PBE+U gives SrAl<sub>2</sub>HfO<sub>6</sub> (Imm2, #44) a mean electron mass of 1.20 electron masses. PW91 gives a sheet of Bi<sub>2</sub>Te<sub>2</sub>S (+3.6% uniaxial strain along the shortest lattice vector) a mean electron mass of 0.09 electron masses. DFT (PBE) predicts that Pb<sub>3</sub>CdSe<sub>2</sub>Te<sub>2</sub> (R3m, #160) (sheared by +0.75% between the [11-20] and [1-100] axes) (remark: doubtful) has a mean electron mass of 0.18 electron masses. GFN1-xTB (tight binding) predicts that α-trisilicon tetranitride ((0001) in-plane biaxial strain of -1%) has a mean electron mass of 0.94 electron masses. In the lab, Si3N4 (amorphous) shows an electron mass of 0.5 m_e (film, approximate value). DFT (PBE) predicts that ordered Si<sub>0.625</sub>Ge<sub>0.375</sub> (P-43m, #215) ((111) in-plane biaxial strain of +2.4%) has a mean electron mass of 0.13 electron masses. r2SCAN+D3(BJ) predicts that orthorhombic antimony(III) selenide ((100) in-plane biaxial strain of +3%) has a mean electron mass of 0.32 electron masses. Measurements on unstrained Sb2Se3 (Pnma) find an electron mass of 2.2 m_e. DFT (PBEsol) predicts that HfZrSiO6 (P3m1) (on the lattice of HfZrTiO6) has a mean electron mass of 1.41 electron masses. DFT-LDA predicts that InGa<sub>2</sub>N<sub>3</sub> (I-4m2, #119) (uniaxial ε_[001] = +2%, ε<sub>⊥</sub> = 0) has a mean electron mass of 0.08 electron masses. DFT (PBE) predicts that HfSi2O6 (C222) (+1.8% shear strain between [100] and [010]) has a mean electron mass of 0.59 electron masses. PBE+D3(BJ) predicts that I-AuBr (I41/amd) (-1.5% biaxial strain in the (001) plane) (remark: doubtful) has a mean electron mass of 0.18 electron masses. DFT (PBEsol) predicts that MgAg<sub>2</sub>SiS<sub>4</sub> (I-4, #82) has a mean electron mass of 0.22 electron masses. DFT (PBEsol) predicts that ordered Ge<sub>1.5</sub>Si<sub>1.5</sub>N<sub>4</sub> (Cc, #9) ((001) in-plane biaxial strain of +2%) has a mean electron mass of 0.36 electron masses. DFT (PBE) gives ferroelectric lithium metatantalate (R3c, #161) ((0001) in-plane biaxial strain of +0.5%) (remark: doubtful) a mean electron mass of 1.00 electron masses. revPBE predicts that ordered Ga<sub>0.5</sub>Al<sub>0.5</sub>P (P-4m2, #115) (remark: doubtful) has a mean electron mass of 0.47 electron masses. DFT (PBEsol) gives BaPbSn<sub>2</sub>O<sub>6</sub> (Amm2, #38) ((001) in-plane biaxial strain of -0.5%) a mean electron mass of 0.24 electron masses. LAK gives BeCdSi<sub>2</sub>P<sub>4</sub> (I-4, #82) (under 4 GPa) (remark: doubtful) a mean electron mass of 0.95 electron masses. DFT (PBEsol) gives hafnium germanate (HfGeO<sub>4</sub>) (Pmn2<sub>1</sub>, #31) a mean electron mass of 0.63 electron masses. DFT (PBEsol) predicts that ordered CaZr<sub>0.5</sub>Ti<sub>0.5</sub>O<sub>3</sub> (I4/m, #87) (remark: doubtful) has a mean electron mass of 0.91 electron masses. LAK predicts that tetragonal BaO2 (I4/mmm) (+5.4% shear strain between [001] and [100]) has a mean electron mass of 0.58 electron masses. DFT (PBE) gives Sc3Al2N5 (Immm) (remark: doubtful) a mean electron mass of 0.36 electron masses. r2SCAN meta-GGA predicts that anatase titania (I4<sub>1</sub>/amd, #141) ((100) in-plane biaxial strain of -3%, no out-of-plane cell relaxation) has a mean electron mass of 0.57 electron masses. Experiment gives unstrained TiO2 (anatase, I41/amd) an electron mass of 1 m_e (single crystal). GFN1-xTB (tight binding) gives ordered Mo<sub>0.25</sub>W<sub>0.75</sub>S<sub>2</sub> (Imm2, #44) ((001) in-plane biaxial strain of -1.6%) a mean electron mass of 0.98 electron masses. r2SCAN meta-GGA gives KScHf<sub>2</sub>O<sub>6</sub> (Amm2, #38) (remark: doubtful) a mean electron mass of 2.26 electron masses. DFT-LDA predicts that ordered Ga<sub>1.5</sub>Al<sub>0.5</sub>O<sub>3</sub> (R3, #146) ((0001) in-plane biaxial strain of -1.5%) has a mean electron mass of 0.27 electron masses.